Q: What does HSE06 (relaxed in HSE06) give for one N atom replacing one O atom in amorphous In-Ga-Zn oxide (In:Ga:Zn atomic ratio 5:1:3) (mean over sites, Fermi level at the conduction band minimum, against ½N2 and ½O2) (remark: a learned potential made the glass; not checked against measurements, and a related check on crystals missed)?
A: The formation energy (charge +1) is 5.28 eV, the formation energy (charge 0) is 4.71 eV and the formation energy (charge -1) is 4.14 eV.

Task: estimate the HSE06 (relaxed in HSE06) result for a molecule of O₂ occupying an interstice in an amorphous oxide of In and Zn in the atomic ratio 1:3 (at a site beside a void where it rests at charge -1 as a superoxide ion, with O bonded to Zn at 2.15 Å, Zn at 2.31 Å, and O bonded to Zn at 2.06 Å, Zn at 2.21 Å, Fermi level at the conduction band minimum, against O2 gas) (remark: a learned potential made the glass; not checked against measurements, and a related check on crystals missed; without dispersion; one site in one model).
Answer: formation energy (charge -1) 0.56 eV and formation energy (charge -2) 0.26 eV

Task: estimate the r²SCAN+rVV10//rev-vdW-DF2 result for TaCp(CO)2 adsorbed on Si-terminated TaSi2(10-12) (remark: the same calculation in rev-vdW-DF2 missed its lab check; the surface itself rearranges).
Answer: formation energy (against Ta(s), CH4(g), H2O(g) and H2(g)) 7.93 eV

Task: estimate the optB88-vdW//rev-vdW-DF2 result for SiH3SiH2 adsorbed on Ru(0001) precovered with 5.9 O per nm² (1.02 nm² cell) (remark: the same calculation in rev-vdW-DF2 missed its lab check on clean surfaces; an adsorbate has partly split).
Answer: formation energy (against SiH4(g) and H2(g)) -3.09 eV